r2SCAN shifted to the HSE06 gap run on CaSc2HfS6 [R3] finished: n(0) = 2.55, high-frequency dielectric constant ε∞ = 6.49, real part of the complex refractive index at 589 nm = 2.77, birefringence Δn at long wavelengths = 0.009, birefringence Δn at 589 nm = 0.027, Abbe number = 8.0
r2SCAN meta-GGA run on Ag3Zn2Ga2 [C2/m] finished: occupation n_4p per Ga atom = 2.6, centre of gravity of the occupied Ga 4p states with respect to the Fermi energy = -3.95 eV
r2SCAN meta-GGA run on MgGa2Sn [P4/mmm] finished: interband ε2 at 0.5 eV = 160, interband ε2 at 0.75 eV = 64, interband ε2 at 1 eV = 68, interband ε2 at 1.25 eV = 48, interband ε2 at 1.5 eV = 33, interband ε2 at 2 eV = 18
r2SCAN+rVV10 run on CdGaAlSe3S [P1] finished: hole effective mass at 10° from [011] = 0.52 m₀, hole effective mass at 20° from [110] = 1.4 m₀, hole effective mass at 11° from [1−11] = 5.5 m₀